DFT results

TaNb2VIr4Ge4 (space group I-42m) / DFT (r2SCAN) / net magnetization: 0.00 Bohr magnetons per atom
NaCl-type lutetium monoselenide / DFT (r2SCAN) / net magnetization: 0.00 Bohr magnetons per atom